Simulation summary

- orthorhombic Al3Ni5 [No. 65], stoichiometric crystal, with the a axis shorter than b: PBEsol + transition-state theory with r2SCAN vibrations (remark: the same calculation in r2SCAN missed its lab check on diffusion in compounds; a lower path may exist) -d ln D/d(1/kBT) at 300 °C, D being the net-transport (not tracer) diffusivity of Al along b 3.66 eV, base-10 logarithm of the net-transport diffusion coefficient of aluminum along [010], as distinct from its tracer value, in cm²/s at 100 °C -49.1, base-10 logarithm of the net-transport diffusion coefficient of aluminum along [010], as distinct from its tracer value, in cm²/s at 300 °C -31.9, base-10 logarithm of the net-transport diffusion coefficient of aluminum along [010], as distinct from its tracer value, in cm²/s at 400 °C -27.1
- HfO2 [Pca21], Si on Hf's site, in its lowest form at each charge: HSE06 (remark: the supercell may bias an open shell's anisotropy; not checked against measurements) defect level E(+1/0) − Ev, hydrostatic strain with ΔV/V₀ = -1.5% 0.958 eV, defect level E(+1/0) − Ev, hydrostatic strain with ΔV/V₀ = +1.5% 0.996 eV, thermodynamic transition level ε(+1/0) relative to the valence band maximum under -2% biaxial strain in the (001) plane 0.952 eV, thermodynamic transition level ε(+1/0) relative to the valence band maximum under +2% biaxial strain in the (001) plane 0.906 eV, defect level E(+1/0) − Ev, uniaxially stressed along [100] to -1% strain 0.995 eV, defect level E(+1/0) − Ev, uniaxially stressed along [100] to +1% strain 0.966 eV